AsSe<sub>2</sub> (R-3m) | OFR2 (remark: doubtful: it includes the strain energy of another functional's geometry) | formation energy: 0.0 eV per atom
FHLa<sub>2</sub>Se<sub>2</sub> (P-6m2) | PET-MAD-S 1.6+D3(BJ) (machine-learned potential) | elastic constant C44: 42.78 GPa | Poisson's ratio (Hill average): 0.262 | longitudinal speed of sound in a polycrystal: 4.649 km/s | transverse speed of sound in a polycrystal: 2.639 km/s | elastic Debye temperature: 320.5 K